Calculated properties

optB88-vdW run on (010) Y₂RhSn surface [P2₁/m], slab thickness = 5.8 Å finished: electronic density of states near the Fermi level (within about 0.2 eV) = 0.673 states/eV per atom
r2SCAN run on Ti3VTe8 [R-3m], sheet, 2 layers finished: electronic density of states near the Fermi level (within about 0.2 eV) = 0.513 states/eV per atom, degree of spin polarisation around EF = 54.17 %, maximum local spin moment = 1.843 Bohr magnetons
HSE06 run on WOF₃ [Cmcm] finished: electronic density of states near the Fermi level (within about 0.2 eV) = 0.469 states/eV per atom
HSEsol run on Ag8In [I4/mmm], (100) surface, 4.3 Å film (remark: doubtful) finished: electronic density of states near the Fermi level (within about 0.2 eV) = 0.199 states/eV per atom
LDA run on Y₆Al₂C [Fm-3m] finished: electronic density of states near the Fermi level (within about 0.2 eV) = 0.669 states/eV per atom
r2SCAN run on BaPtZn3 [I4mm], (100) surface, 4.4 Å film (remark: doubtful: the cells may differ in a second way, such as a distortion that only some of them made, so their differences needn't come from the stated change) finished: electronic density of states near the Fermi level (within about 0.2 eV) = 0.510 states/eV per atom
HSE06 run on (11-20) Hf₃N surface [P6₃22], slab thickness = 5.5 Å finished: electronic density of states near the Fermi level (within about 0.2 eV) = 0.522 states/eV per atom
r2SCAN+rVV10 run on MgVCo₂ [P4/mmm] finished: electronic density of states near the Fermi level (within about 0.2 eV) = 0.481 states/eV per atom, average Fermi velocity = 3.439 10⁵ m/s, degree of spin polarisation around EF = 38.23 %, maximum local spin moment = 1.094 Bohr magnetons
r2SCAN run on RuBiAs [P21/c], (001) surface, 9.0 Å film finished: electronic density of states near the Fermi level (within about 0.2 eV) = 0.633 states/eV per atom
HSE06 run on V2Rh3 [Immm], (010) surface, 7.1 Å film finished: electronic density of states near the Fermi level (within about 0.2 eV) = 0.565 states/eV per atom
r2SCAN run on Sc5MnCu4 [P4/mmm] finished: electronic density of states near the Fermi level (within about 0.2 eV) = 0.813 states/eV per atom, degree of spin polarisation around EF = -17.51 %, maximum local spin moment = 3.754 Bohr magnetons
WC run on (11-20) ordered ScTe₀.₅Se₀.₅ surface [P-6m2], slab thickness = 3.9 Å finished: electronic density of states near the Fermi level (within about 0.2 eV) = 0.885 states/eV per atom